Computed values

crystal & space group & system & functional & result \\
\hline
Ca1 I1 Sb1 Sr1 & Pmmm & - & HSE06+D3(BJ)+SOC & theoretical band gap E$_{g}$ 0.00 eV \\
lead tin titanium oxide (Pb$_{2}$SnTiO$_{6}$) & Fm$\bar{3}$m & -2.25% biaxial strain parallel to (001) & PBEsol & effective mass of electrons 0.26 mₑ \\